{"formula": "clean (0001) surface of ruthenium", "case": "reaction Ru(EtCp)2 → C14H17Ru* + H* (by C-H scission; Ru(EtCp)2 = bis(ethylcyclopentadienyl)ruthenium) at a full inhibitor layer of benzenethiol (bound by PhSH → C6H5* + S* + ½ H2; 1.9 per nm²), lateral cell area: 1.57 nm²", "xc": "r2SCAN+rVV10", "remark": "not checked against measurements; the inhibitors move aside, over an unknown barrier", "reaction energy (from the separated reactants to the adsorbed products) [eV]": 0.83}
{"formula": "the reaction SiI3CH3* → SiI2CH3* + I* on Si-terminated PtSi(011) (axes b < a < c)", "xc": "RPBE//rev-vdW-DF2", "remark": "not checked against measurements", "reaction energy (each species adsorbed separately) [eV]": -1.58}
{"formula": "Si(CH3)(OH)(ads) → SiCH3(ads) + OH(ads) on Mo(110)", "xc": "RPBE//rev-vdW-DF2", "remark": "not checked against measurements", "reaction energy (each species adsorbed separately) [eV]": -0.72}
{"formula": "a-SiO2 slab with 4.1 surface OH per nm²", "case": "reaction O-H* + SiH(NMe2)3 → O-SiH(NMe2)2* + HNMe2 (SiH(NMe2)3 = tris(dimethylamino)silane) at a full inhibitor layer of (dimethylamino)trimethylsilane (bound by SiMe3(NMe2) + H* → SiC3H9* + C2H7N; 2.8 per nm²), lateral cell area: 1.45 nm²", "xc": "HSE06-D3(BJ)//r2SCAN+rVV10", "remark": "not checked against measurements; one patch of a glass that a learned potential made; the slab has a lower form", "reaction energy (from the separated reactants to the separated products) [eV]": 0.39}